{"compound": "gaseous [SnI4]2", "method": "PBE0-D3(BJ)", "interatomic distance between the central tin atom and the iodine atom of the ligand [Å]": 2.664, "partial charge on the central Sn from IAO population analysis [e]": 0.62, "q(Sn) of the central atom from Bader analysis [e]": 1.32, "spacing between the two central atoms [Å]": 5.599}